[rev-vdW-DF2] the reaction W(CH)* → W* + CH* on W(110): W-C distance in the transition state (breaking bond) = 2.73 Å, magnitude of the transition state's imaginary frequency (rigid slab) = 28 cm-1, net Bader charge on the adsorbate in the transition state = -1.06 e, zero-point correction to the forward barrier = 0.00 eV
[rev-vdW-DF2] reaction W(cyclo[CCHCHCHCHCH])(C6H6)* → W(C6H6)* + cyclo[CCHCHCHCHCH]* on Si-terminated tetragonal WSi2(112): W-C distance in the transition state (breaking bond) = 2.63 Å, magnitude of the transition state's imaginary frequency (rigid slab) = 72 cm-1, net Bader charge on the adsorbate in the transition state = -0.36 e, zero-point correction to the forward barrier = 0.04 eV